DFT results

- a Ga dangling bond (backed by three N) with added NH2 near the interface of Si3N4 on the polar faces of Al0.25Ga0.75N, 0.6 Å into the Al0.25Ga0.75N from interface 1, the metal face, (0001), of Al0.25Ga0.75N against Si3N4: HSE06 (remark: one site in one model; a metastable level; the glass itself may hold the carrier; a lower structure may be missing; the passivant also bonds to other atoms; the carrier is trapped on other atoms nearby; its depth differs with its charge; this method missed its lab check) ε(+2/+1) − E$_{VBM}$, Al$_{0.25}$Ga$_{0.75}$N 0.89 eV, ε(+2/0) − E$_{VBM}$, Al$_{0.25}$Ga$_{0.75}$N 0.76 eV, ε(+1/0) − E$_{VBM}$, Al$_{0.25}$Ga$_{0.75}$N 0.63 eV
- N vacancy close to the SiO$_{2}$/Al$_{0.25}$Ga$_{0.75}$N interface for the two polar orientations of Al$_{0.25}$Ga$_{0.75}$N, 5.9 Å into the Al0.25Ga0.75N from interface 2, the N face, (000-1), of Al0.25Ga0.75N against SiO2, at a site bonded to 2 Al + 2 Ga: TASK (remark: one site in one model; the same calculation in HSE06 missed its lab check) ε(+1/0) − E$_{VBM}$, Al$_{0.25}$Ga$_{0.75}$N 2.83 eV, ε(0/-1) − E$_{VBM}$, Al$_{0.25}$Ga$_{0.75}$N 3.11 eV
- near-interface H interstitial at Al$_{2}$O$_{3}$ on Al$_{0.25}$Ga$_{0.75}$N(0001), 5.1 Å into the amorphous Al2O3 from interface 1, the Ga face, (0001), of Al0.25Ga0.75N against Al2O3, bonded to 1 O at charge +1, bonded to 2 Al at charge -1: HSE06 (remark: one site in one model; its depth differs with its charge; this method missed its lab check) ε(+1/-1) − E$_{VBM}$, Al$_{0.25}$Ga$_{0.75}$N 3.22 eV, E$_{C}$ − E$_{t}$ (+1/-1, Al$_{0.25}$Ga$_{0.75}$N) 0.49 eV, (+1/-1) charge transition level above the VBM of amorphous Al$_{2}$O$_{3}$ 3.85 eV, E$_{C}$ − E$_{t}$ (+1/-1, a-Al$_{2}$O$_{3}$) 1.59 eV